{"formula": "triclinic Al4O8Si", "sg": "P-1, no. 2", "xc": "r2SCAN", "remark": "the crystal is unstable", "exothermicity of the reaction with ice [eV per molecule]": 0.91}
{"formula": "cubic Ca6O8Zr", "sg": "Fm-3m, no. 225", "xc": "HSE06", "exothermicity of the reaction with ice [eV per molecule]": 0.52}
{"formula": "cubic NbOZr3", "sg": "Pm-3m, no. 221", "xc": "r2SCAN", "remark": "the crystal is unstable", "exothermicity of the reaction with ice [eV per molecule]": 6.25}